Calculated properties

| compound | symmetry | system | method | remark | result |
|---|---|---|---|---|---|
| ordered Sc0.5Al0.5N | No. 123 | - | r2SCAN | - | volume 10 Å³ per atom |
| hcp Ru | P63/mmc | - | CHGNet 0.3.0 (machine-learned potential) | - | lowest optical phonon at the zone centre (negative if imaginary) 82.38 cm⁻¹ |
| ordered TiS1.5Te0.5 | No. 156 | - | r2SCAN | - | density of states within about 0.2 eV of the Fermi level 0.550 states/eV per atom |
| YAgOTe | R3m | - | SevenNet-0 (machine-learned potential) | - | shear modulus (Hill average) 7.14 GPa; Young's modulus (Hill average) 20.30 GPa; elastic constant C11 47.22 GPa; elastic constant C12 37.21 GPa; elastic constant C13 44.95 GPa; elastic constant C33 60.19 GPa |
| MgZn3GeO6 | No. 160 | - | PBE | doubtful: the gap is so narrow that the bands may be inverted | hole mass (harmonic mean over directions) 0.493 m_e |
| HfZrSe2Te2 | No. 10 | uniaxially strained by +2.4% along [001] | LDA | - | density of states within about 0.2 eV of the Fermi level 0.151 states/eV per atom |
| titanium orthosilicate (TiSiO4) | No. 13 | at a pressure of 8 GPa | PBEsol | doubtful | mean electron mass 2.11 electron masses |
| Nb3WO8 | No. 65 | +1% (010) biaxial strain | r2SCAN | - | lattice constant a 7.056 Å; lattice constant b 6.991 Å; lattice constant c 5.755 Å; density 6.908 g/cm³; mean distance to the nearest neighbour 2.009 Å; shortest distance from Nb to its first shell of neighbours 2.026 Å |